Simulation summary

## neutral Ti atom interacting with a neutral Y atom in vacuum, lowest state found, E(AB) − E(A) − E(B)
scalar-relativistic PBE0 results
remark: not checked against measurements
energy relative to the separated atoms at R = 0.25 Å: 9039.5 eV
energy relative to the separated atoms at R = 0.3 Å: 5969.2 eV
energy relative to the separated atoms at R = 0.35 Å: 4102.1 eV
energy relative to the separated atoms at R = 0.4 Å: 2816.4 eV
energy relative to the separated atoms at R = 0.45 Å: 2004.6 eV
energy relative to the separated atoms at R = 0.5 Å: 1475.8 eV